Task: estimate the SevenNet-0 (machine-learned potential) result for ScPtAuCu [Pmmm] (+2.25% biaxial strain parallel to (001)).
Answer: energy relative to the unstrained cell 7.993 meV/atom and mean in-plane stress, positive in tension 3.514 GPa

Task: estimate the PET-MAD-S 1.6 (machine-learned potential) result for Nb3CrC3 [R3m] (-0.75% biaxial strain parallel to (0001)).
Answer: energy relative to the unstrained cell 1.807 meV/atom and mean in-plane stress, positive in tension -3.284 GPa

Q: What does PET-OMAD-S (machine-learned potential) give for MgZrPt4Ga2 [Amm2] (+1% biaxial strain parallel to (001))?
A: The energy relative to the unstrained cell is 1.759 meV/atom and the mean in-plane stress, positive in tension is 1.595 GPa.

Q: What does GFN1-xTB (tight binding) give for Ga6AsP5 [C222] (-1.6% uniaxial strain along [010])?
A: The energy relative to the unstrained cell is 1.238 meV/atom and the uniaxial stress, positive in tension is -1.076 GPa.

Q: What does PET-OMat-S (machine-learned potential) give for MnPt7 [I4/mmm] (+1% [110] uniaxial strain)?
A: The energy relative to the unstrained cell is 0.867 meV/atom and the uniaxial stress, positive in tension is 1.734 GPa.

Q: What does EAM (force field) give for WMo2Ni2 [I4mm] (-2.4% uniaxial strain along [001]) (remark: doubtful: it relaxed to a cell whose proportions differ from the given one's by over 8%)?
A: The energy relative to the unstrained cell is 4.674 meV/atom and the uniaxial stress, positive in tension is -4.460 GPa.

Q: What does MACE-MPA-0 (machine-learned potential) give for Mn5CuGe2 [Amm2] (-2% uniaxial strain along [010])?
A: The energy relative to the unstrained cell is 2.220 meV/atom and the uniaxial stress, positive in tension is -2.969 GPa.

Q: What does PET-OMat-S (machine-learned potential) give for Si2GeSn [P2/m] (+1% biaxial strain in the (010) plane)?
A: The energy relative to the unstrained cell is 2.018 meV/atom and the mean in-plane stress, positive in tension is 1.278 GPa.

Q: What does MACE-MPA-0+D3(BJ) (machine-learned potential) give for WSnO4 [Pnna] (+3.6% shear strain between [010] and [001])?
A: The energy relative to the unstrained cell is 2.295 meV/atom and the shear stress is 1.440 GPa.

Q: What does GGA-PBEsol give for Cd2Hg2S3Se [Pm] (-0.75% biaxial strain parallel to (010))?
A: The energy relative to the unstrained cell is 0.791 meV/atom and the mean in-plane stress, positive in tension is -0.603 GPa.

Task: estimate the PET-OMat-S (machine-learned potential) result for TaCo2 [Fd-3m] (+1.5% biaxial (001) strain at constant perpendicular cell length).
Answer: energy relative to the unstrained cell 8.184 meV/atom and mean in-plane stress, positive in tension 6.762 GPa

Q: What does vdW-DF2 give for CsCl-type CsBr [Pm-3m] (-2.4% biaxial strain in the (110) plane)?
A: The energy relative to the unstrained cell is 5.024 meV/atom and the mean in-plane stress, positive in tension is -0.829 GPa.

Q: What does MACE-MPA-0 (machine-learned potential) give for Rb2KAs [P63/mmc] (+1% biaxial strain parallel to (0001))?
A: The energy relative to the unstrained cell is 0.869 meV/atom and the mean in-plane stress, positive in tension is 0.320 GPa.

Task: estimate the r²SCAN result for Cd2Hg2STe3 [P3m1] (-0.5% biaxial strain parallel to (0001)).
Answer: energy relative to the unstrained cell 0.377 meV/atom and mean in-plane stress, positive in tension -0.369 GPa

Q: What does GGA-PBEsol give for indium disilicate (In2Si2O7) [P21/m] (-0.75% [100] uniaxial strain)?
A: The energy relative to the unstrained cell is 0.311 meV/atom and the uniaxial stress, positive in tension is -0.991 GPa.

Task: estimate the LDA result for SnGeSSe [Pm] (+1.5% shear strain between [100] and [001]).
Answer: energy relative to the unstrained cell 0.428 meV/atom and shear stress 0.403 GPa

Q: What does PET-OMAD-S (machine-learned potential) give for La4PdO7 [C2/m] (-1% [001] uniaxial strain)?
A: The energy relative to the unstrained cell is 0.710 meV/atom and the uniaxial stress, positive in tension is -1.443 GPa.

Task: estimate the MACE-MPA-0 (machine-learned potential) result for AlBiS [Cmc21] (-2% biaxial strain parallel to (001)).
Answer: energy relative to the unstrained cell 5.951 meV/atom and mean in-plane stress, positive in tension -1.800 GPa

Task: estimate the MEAM (force field) result for austenite (iron) (uniaxially strained by -1.5% along [110], zero transverse strain).
Answer: energy relative to the unstrained cell -1.089 meV/atom and uniaxial stress, positive in tension 4.529 GPa

Task: estimate the GFN1-xTB (tight binding) result for Ga2Al3P5 [Cm] (+1.5% uniaxial strain along [100]).
Answer: energy relative to the unstrained cell 1.753 meV/atom and uniaxial stress, positive in tension 1.713 GPa

Task: estimate the rVV10 result for C4H10 [P21/c] (-1.2% biaxial strain in the (001) plane).
Answer: energy relative to the unstrained cell 0.387 meV/atom and mean in-plane stress, positive in tension -0.319 GPa

Q: What does GGA-PBEsol give for GaAl3As2P2 [Pm] (-4.5% [010] uniaxial strain)?
A: The energy relative to the unstrained cell is 17.28 meV/atom and the uniaxial stress, positive in tension is -5.820 GPa.

Q: What does MS0 give for SrTa2O6 [P-31m] (+2.4% biaxial strain in the (10-10) plane, other dimensions held)?
A: The energy relative to the unstrained cell is 10.18 meV/atom and the mean in-plane stress, positive in tension is 4.843 GPa.

Q: What does LDA give for UCo3 [R-3m] (+4.5% biaxial strain in the (0001) plane, other dimensions held) (remark: doubtful)?
A: The energy relative to the unstrained cell is 82.38 meV/atom and the mean in-plane stress, positive in tension is 21.02 GPa.